First-principles data

Formula, System, Theory, Remark, Result
Al2O3(1-102) (α phase) with a fluorinated surface of 8.2 terminal and 8.2 bridging F per square nanometre, "etch step *AlF + *O + HF(g) + HF(g) → *AlF-F + *O-H + HF(g), where F is shared with Al (HF splitting its H-F bond over AlF and O, with a second HF as the proton's relay), at a site with one Al that starts bonded to O at 1.83, O at 1.85, O at 1.88, O at 1.94, O at 2.00 and F at 1.93 Å, 1.22 nm² cell", HSE06-D3(BJ)//r2SCAN+rVV10, "not checked against measurements; other bonds change too; the product isn't quite the equation's; the surface is metastable, as it has a lower form", reaction energy from separated reactants to separated products -0.93 eV; reaction energy before product desorption (relative to isolated reactants) -1.82 eV; E_des of the gaseous product 0.89 eV
pristine rutile TiO2(110), "ligand transfer O* + MoF6 → O-MoF5* + F*, which hands F to a top Ti atom (originally bonded to 5 O), 1.15 nm² cell", HSE06-D3(BJ)//r2SCAN+rVV10, not checked against measurements; sensitive to the slab's thickness, "energy of the product relative to the separated reactants -1.95 eV; ΔE (separated reactants → product, best site) -2.26 eV"
the reaction BH2OC(CH3)(CHC(CH3)(O))* → BHOC(CH3)(CHC(CH3)(O))* + H* on Ir(211), -, r2SCAN+rVV10//rev-vdW-DF2, "not checked against measurements; a bond is so stretched that an adsorbate may be little more than its pieces; a lower, chelated state may have been missed", ΔE_r (each adsorbed species calculated separately) -0.64 eV
reaction SiCH3* → CH3* + Si* on Mo/Si-terminated tetragonal MoSi2(110), -, rev-vdW-DF2, not checked against measurements, ΔE_r (each adsorbed species calculated separately) 0.42 eV
"cleavage of hydrogen from surface-bound CH3CNCH3, with CH3NCCH2 and H both staying adsorbed, on Ni2Al3(10-11) terminated by aluminum", -, rev-vdW-DF2, not checked against measurements, ΔE_r (each adsorbed species calculated separately) -0.15 eV
"SiHN(C(CH3)(NCH3))(CH3)* → SiN(C(CH3)(NCH3))(CH3)* + H* step on NiSi(010) (Ni/Si termination, axes b < a < c)", -, r2SCAN+rVV10//rev-vdW-DF2, not checked against measurements, ΔE_r (each adsorbed species calculated separately) -0.26 eV
"hydroxylated (-111) surface of monoclinic HfO2, bearing 2.3 terminal and 2.3 bridging OH groups per square nanometre", "reaction O-H* + O-AlMe(OiPr)* → (O)2Al(OiPr)* + CH4 (later ligand exchange; following O-H* + AlMe2(OiPr) → O-AlMe(OiPr)* + CH4; the grafted Al is bonded to one O and one OH of the surface), 1.31 nm² cell", RPBE//r2SCAN+rVV10, not checked against measurements, "reaction energy to the separated products 0.60 eV; ΔE(ads. products), pre-desorption reaction energy 0.70 eV; energy required to desorb the gaseous product -0.10 eV"
decomposition of adsorbed HCO to adsorbed CH and adsorbed O on silicon-terminated Mo3Si(110) with 17.7 preadsorbed silicon atoms per square nanometer, 1.35 nm² cell, RPBE//rev-vdW-DF2, not checked against measurements; the surface itself rearranges; an adsorbed state may be short-lived; the search may have missed a lower arrangement of the layer, ΔE_r (each adsorbed species calculated separately) -1.82 eV
reaction Hf(MeCp)2(NH2)* → Hf(MeCp)2(NH)* + H* on Hf/N-terminated HfN(100), -, rev-vdW-DF2, "this method puts whole depositions too far uphill; an adsorbate's ring lies on the surface, and has nearly left its metal", ΔE_r (each adsorbed species calculated separately) -0.59 eV
dissociation of adsorbed SiClN(CH3)2 to adsorbed SiN(CH3)2 and Cl on Sc/Si-terminated ScSi(010) (unit cell with c < a < b), -, r2SCAN+rVV10//rev-vdW-DF2, not checked against measurements, ΔE_r (each adsorbed species calculated separately) -1.64 eV
reaction Ni(tmeda)Cl2* + Al(CH3)2* → Ni(tmeda)Cl* + Al(CH3)2Cl* on Ni(111), tmeda: tetramethylethylenediamine, rev-vdW-DF2, this method puts whole depositions too far uphill; a bond is so stretched that an adsorbate may be little more than its pieces; a pose with a barely broken bond is lower, ΔE_r (each adsorbed species calculated separately) -0.92 eV
"adsorbed CH2NCH2 → adsorbed CH2NCH + adsorbed H on η2-CuAl(001) with Al/Cu termination, lattice axes labelled so that b < c < a", -, RPBE//rev-vdW-DF2, not checked against measurements, ΔE_r (each adsorbed species calculated separately) 0.54 eV
amorphous SiO2 surface with 4.1 OH groups per square nanometer, "reaction O-H* + O-PO(OMe)2* → (O)2PO(OMe)* + MeOH (later ligand exchange; following O-H* + PO(OMe)3 → O-PO(OMe)2* + MeOH; the grafted P is bonded to one O of the surface), 1.45 nm² cell", HSE06-D3(BJ)//r2SCAN+rVV10 with a CCSD(T) cluster correction, not checked against measurements; one patch of a glass that a learned potential made, reaction energy to the separated products 0.81 eV; ΔE to the adsorbed products (before desorption) 0.47 eV; ΔE_des (gaseous product) 0.34 eV
amorphous Zn2SiO4 network, "reaction Si-O + H2 → Si-H + H-O of one molecule with one Si-O bond, at one 1.62 Å bond picked for a low transition state, with the attacked Si bonded to 4 O, and the leaving O to 1 Si and 2 Zn at angles of 120° and 141° to the bond", PBE0-D3(BJ) on r2SCAN+rVV10 geometries, the same calculation in r2SCAN+rVV10 missed its lab check on reaction energies; a learned potential made the glass; other bonds change too; the search is unsure in glasses with a metal; reducing the cations instead may be far more favourable; the attacked bond doesn't fully break, "net reaction energy E_rxn (reference: molecule in vacuum and empty glass matrix, negative values favorable) 0.84 eV"
the reaction Zn(Me-amd)* → Zn* + Me-amd* on Co(0001), "Me-amd: N,N'-dimethylacetamidinate", optB88-vdW//rev-vdW-DF2, this method puts whole depositions too far uphill, ΔE_r (each adsorbed species calculated separately) -0.42 eV
CH2C + O → CHC + OH reaction with all species adsorbed on Rh(100), -, r2SCAN+rVV10//rev-vdW-DF2, not checked against measurements, ΔE_r (each adsorbed species calculated separately) -0.22 eV